Calculated properties

vapor-phase conversion of Ti(CH3)I3 and Al(CH3)3 into Ti(CH3)2I2 and Al(CH3)2I by exchange of ligands by ωB97X-D3(BJ) -> distance between the newly bonded Ti and C atoms in the first product 2.02 Å, Mayer's bond order for the new titanium-carbon bond in the first-listed product 1.20, Hirshfeld charge of Ti in the first product 0.37 e, length of the newly formed Al–I bond in the second product 2.47 Å, Mayer bond order (MBO) of the newly formed Al–I bond in the second product 1.13, Hirshfeld (stockholder) charge on the second product's Al atom 0.53 e
the transition state of the gas-phase ligand exchange Ti(CH3)2Cp2 + AlH3 → TiH(CH3)2Cp + AlH2Cp, singlet path, step 1 of 2 by ωB97X-D3(BJ) -> Ti-C internuclear distance for the bond broken in going from reactants to products 2.45 Å, Ti–C Mayer BO (bond cleaved in the reaction) 1.56, Al-H internuclear distance for the bond broken in going from reactants to products 1.58 Å, Al–H Mayer BO (bond cleaved in the reaction) 0.80, r(Ti–H) for the bond made in the reaction 2.47 Å, Ti–H Mayer BO (bond made in the reaction) 0.15
vapor-phase conversion of Ti(CH3)Cl3 and Zn(C2H5)2 into Ti(C2H5)(CH3)Cl2 and Zn(C2H5)Cl by exchange of ligands by ωB97X-D3(BJ) -> distance between the newly bonded Ti and C atoms in the first product 2.02 Å, Mayer's bond order for the new titanium-carbon bond in the first-listed product 1.12, Hirshfeld charge of Ti in the first product 0.47 e, length of the newly formed Zn–Cl bond in the second product 2.11 Å, Mayer bond order (MBO) of the newly formed Zn–Cl bond in the second product 1.02, Hirshfeld (stockholder) charge on the second product's Zn atom 0.50 e
gas-phase protolysis Ti(CH3)2Cp2 + HCOOH → Ti(HCOO)(CH3)Cp2 + CH4 by ωB97X-D3(BJ) -> first reactant's reacting Ti–C bond length 2.14 Å, Mayer bond order of the reacting Ti-C bond in the first reactant 1.11, q_Hirshfeld(Ti) in the first reactant 0.34 e, length of the reacting H–O bond in the second reactant 0.97 Å, H–O Mayer bond order in the second reactant (reacting bond) 0.95